Crystal & Space group & Functional & Remark & Highest phonon wavenumber at q = 0 (without LO–TO splitting) [cm^-1] \\
\hline
Al$_3$InP$_4$ & P$\bar{4}$3m, no. 215 & PBE+D3(BJ) & without LO-TO splitting & 437 \\